{"formula": "Si(100)-(2×1), with one OH and one H on each dimer, and every OH on the same side of the row", "case": "full inhibitor layer of aniline (bound by aniline → C6H6N* + H*, opening a bond of the surface), 1.18 nm² cell, 2.5 molecules per nm²", "xc": "r²SCAN+rVV10", "remark": "this layer may not form", "average N-Si bond length to the surface [angstrom]": 1.74, "inhibitor-induced change in the dipole moment of the cell, relative to the uninhibited surface, positive if its positive end points away from the surface [e Å]": 0.08}
{"formula": "Si₀.₅Ge₀.₅(100)-2×1 surface with one hydrogen atom bonded to each end of every dimer", "case": "full inhibitor layer of aniline (bound by aniline → C6H6N* + H*, opening a bond of the surface), 1.22 nm² cell, 3.3 molecules per nm²", "xc": "r²SCAN+rVV10", "remark": "this layer may not form", "average N-Si bond length to the surface [angstrom]": 1.75, "mean charge of a molecule's largest adsorbed fragment from Bader analysis [e]": -0.79, "inhibitor-induced change in the dipole moment of the cell, relative to the uninhibited surface, positive if its positive end points away from the surface [e Å]": 0.11}